First-principles data

When ThAsSe (I4/mmm) is calculated with r2SCAN+rVV10, for the best-conducting or the mean polarisation (remark: above a zero of ε1 at 1.31 eV that is too damped to count), the lowest plasmon energy (best-conducting or mean polarization) is 17.65 eV. When L21 ScNi2Ga is calculated with r2SCAN, for the best-conducting or the mean polarisation, the lowest plasmon energy (best-conducting or mean polarization) is 14.81 eV. We ran r2SCAN+rVV10, for the best-conducting or the mean polarisation on MgIn2Te (P4/mmm) and found that its lowest plasmon energy (best-conducting or mean polarization) is 13.08 eV. We ran r2SCAN, for the best-conducting or the mean polarisation on Mg3Pd4Pb (Im-3m) and found that its lowest plasmon energy (best-conducting or mean polarization) is 11.92 eV.